Calculated properties

am-InGaZnO$_4$, In atom (bonded to 5 O; 3.49 Å from the defect) at interstitial H (charge -1; as a hydroxyl; nearest metals Zn at 2.6 Å, Zn at 2.7 Å, In at 2.7 Å, Ga at 3.1 Å and Ga at 3.3 Å) by HSE06 on r²SCAN geometries (remark: such values missed their lab check, which had only other elements; a learned potential made the glass; metals trap two of the electrons, and in HSE06 such forms are almost never as stable as charge +1; includes a lasting rearrangement of the glass) -> ¹¹⁵In quadrupolar coupling constant C_Q -246 MHz
amorphous In-Ga-Zn oxide (In:Ga:Zn = 4:1:1), In atom (bonded to 6 O at 2.11 to 2.47 Å), defect-free, quenched sample 1 by HSE06 on r²SCAN geometries (remark: such values missed their lab check, which had only other elements; a learned potential made the glass) -> ¹¹⁵In quadrupolar coupling constant C_Q -194 MHz
amorphous oxide with a metal composition of In:Ga:Zn = 1:3:6, In atom (bonded to 5 O at 2.08 to 2.19 Å), sample 2, generated by quenching, no defect introduced by DFT (r2SCAN) (remark: such values missed their lab check, which had only other elements; a learned potential made the glass) -> ¹¹⁵In quadrupolar coupling constant C_Q 154 MHz, η$_Q$ 0.35
amorphous In-Ga-Zn oxide (In:Ga:Zn = 4:2:3), In atom (bonded to 5 O; 3.29 Å from the defect) at interstitial H (charge -1; as a hydroxyl; nearest metals Zn at 2.4 Å, In at 2.6 Å, In at 2.6 Å, In at 3.0 Å and In at 3.0 Å) by DFT (r2SCAN) (remark: such values missed their lab check, which had only other elements; a learned potential made the glass; it may ionize in a larger cell; metals trap two of the electrons, and in HSE06 such forms are almost never as stable as charge +1; includes a lasting rearrangement of the glass) -> ¹¹⁵In quadrupolar coupling constant C_Q 96 MHz, η$_Q$ 0.45
amorphous oxide with a metal composition of In:Ga:Zn = 5:1:6, In atom (bonded to 6 O; 3.79 Å from the defect) at an O vacancy holding two H (charge +2; as one H on metal and a hydroxyl; the missing O was bonded to 1 In, 1 Ga and 1 Zn; nearest metals Zn at 1.7 Å, Ga at 2.0 Å, In at 2.8 Å, Zn at 3.3 Å and Zn at 3.3 Å) by DFT (r2SCAN) (remark: such values missed their lab check, which had only other elements; a learned potential made the glass) -> ¹¹⁵In quadrupolar coupling constant C_Q -133 MHz, η$_Q$ 0.64
amorphous In-Ga-Zn oxide (In:Ga:Zn = 2:2:1), In atom (bonded to 6 O; 2.81 Å from the defect) at interstitial H (charge +1; as a hydroxyl; nearest metals Ga at 2.5 Å, Zn at 2.6 Å, In at 2.8 Å, In at 2.8 Å and In at 3.0 Å) by DFT (r2SCAN) (remark: such values missed their lab check, which had only other elements; a learned potential made the glass) -> ¹¹⁵In quadrupolar coupling constant C_Q -268 MHz, η$_Q$ 0.74
amorphous oxide with a metal composition of In:Ga:Zn = 10:1:1, In atom (bonded to 6 O; 3.82 Å from the defect) at interstitial H (charge -1; as a hydroxyl; nearest metals Zn at 2.5 Å, In at 2.6 Å, In at 2.7 Å, In at 3.4 Å and In at 3.6 Å) by DFT (r2SCAN) (remark: such values missed their lab check, which had only other elements; a learned potential made the glass; it may ionize in a larger cell; metals trap two of the electrons, and in HSE06 such forms are almost never as stable as charge +1; includes a lasting rearrangement of the glass) -> ¹¹⁵In quadrupolar coupling constant C_Q 205 MHz, η$_Q$ 0.40
amorphous In-Zn oxide (In:Zn = 5:1), In atom (bonded to 6 O at 2.07 to 2.27 Å), defect-free, quenched sample 2 by HSE06 on r²SCAN geometries (remark: such values missed their lab check, which had only other elements; a learned potential made the glass) -> ¹¹⁵In quadrupolar coupling constant C_Q -220 MHz
amorphous In-Ga-Zn oxide (In:Ga:Zn = 1:3:2), In atom (neighbours O at 2.18, 2.24 and 2.29 Å; H at 1.86 Å; nearest metal Zn at 2.68 Å; 1.86 Å from the defect) at an O vacancy holding one H (charge -1; as H on metal; the missing O was bonded to 2 In, 1 Ga and 1 Zn; nearest metals In at 2.0 Å, In at 2.2 Å, Ga at 2.2 Å, Zn at 2.3 Å and Ga at 3.5 Å) by DFT (r2SCAN) (remark: such values missed their lab check, which had only other elements; a learned potential made the glass; metals trap two of the electrons, and in HSE06 such forms are almost never as stable as charge +1) -> ¹¹⁵In quadrupolar coupling constant C_Q 197 MHz, η$_Q$ 0.70
amorphous oxide with a metal composition of In:Ga:Zn = 3:1:2, In atom (bonded to 5 O; 3.30 Å from the defect) at interstitial H (charge +1; as a hydroxyl; nearest metals Zn at 2.3 Å, Ga at 2.4 Å, Zn at 2.7 Å, In at 2.8 Å and Ga at 2.9 Å) by LAK on r²SCAN geometries (remark: such values missed their lab check, which had only other elements; a learned potential made the glass) -> ¹¹⁵In quadrupolar coupling constant C_Q -284 MHz
amorphous oxide with a metal composition of In:Ga:Zn = 2:1:1, In atom (bonded to 5 O; to 6 O without the defect; 3.98 Å from the defect) at an O vacancy holding two H (charge 0; as two H on metals; the missing O was bonded to 3 In and 1 Zn; nearest metals In at 2.0 Å, In at 2.2 Å, In at 2.3 Å, Zn at 3.1 Å and Ga at 3.6 Å) by HSE06 on r²SCAN geometries (remark: such values missed their lab check, which had only other elements; a learned potential made the glass) -> ¹¹⁵In quadrupolar coupling constant C_Q 437 MHz
amorphous oxide with a metal composition of In:Ga:Zn = 3:1:1, In atom (bonded to 5 O; 2.61 Å from the defect) at an O vacancy holding two H (charge +2; as one H on metal and a hydroxyl; the missing O was bonded to 3 In and 1 Ga; nearest metals Ga at 1.7 Å, In at 2.3 Å, In at 2.6 Å, In at 2.9 Å and In at 3.3 Å) by LAK on r²SCAN geometries (remark: such values missed their lab check, which had only other elements; a learned potential made the glass) -> ¹¹⁵In quadrupolar coupling constant C_Q -288 MHz
amorphous oxide with a metal composition of In:Ga:Zn = 2:1:2, In atom (bonded to 6 O; to 5 O without the defect; 2.89 Å from the defect) at an O vacancy (charge +2; the missing O was bonded to 3 In; nearest metals In at 2.2 Å, In at 2.9 Å, In at 3.0 Å, Zn at 3.1 Å and Ga at 3.6 Å) by LAK on r²SCAN geometries (remark: such values missed their lab check, which had only other elements; a learned potential made the glass) -> ¹¹⁵In quadrupolar coupling constant C_Q -349 MHz
amorphous oxide with a metal composition of In:Ga:Zn = 1:1:4, In atom (bonded to 5 O; 3.45 Å from the defect) at interstitial H (charge +1; as a hydroxyl; nearest metals Zn at 2.4 Å, Zn at 2.4 Å, Zn at 2.5 Å, Zn at 2.7 Å and Zn at 2.8 Å) by HSE06 on r²SCAN geometries (remark: such values missed their lab check, which had only other elements; a learned potential made the glass; the sign means little, as η is near 1) -> ¹¹⁵In quadrupolar coupling constant C_Q -180 MHz
amorphous In2O3, In atom (with a share of the trapped electrons; neighbours O at 2.12, 2.12, 2.14 and 2.20 Å; nearest metal In at 3.04 Å; 2.75 Å from the defect) at interstitial H (charge -1; as a hydroxyl; nearest metals In at 2.6 Å, In at 2.7 Å, In at 2.8 Å, In at 2.9 Å and In at 2.9 Å) by HSE06 on r²SCAN geometries (remark: such values missed their lab check, which had only other elements; a learned potential made the glass; it may ionize in a larger cell; metals trap two of the electrons, and in HSE06 such forms are almost never as stable as charge +1; includes a lasting rearrangement of the glass; the sign means little, as η is near 1) -> ¹¹⁵In quadrupolar coupling constant C_Q -122 MHz, η$_Q$ 0.84
amorphous In-Zn-O with In:Zn = 1:3, In atom (bonded to 5 O; 2.20 Å from the defect) at an O vacancy (charge +2; the missing O was bonded to 2 In and 2 Zn; nearest metals In at 2.2 Å, Zn at 2.5 Å, Zn at 2.5 Å, In at 2.7 Å and In at 3.2 Å) by HSE06 on r²SCAN geometries (remark: such values missed their lab check, which had only other elements; a learned potential made the glass) -> ¹¹⁵In quadrupolar coupling constant C_Q 278 MHz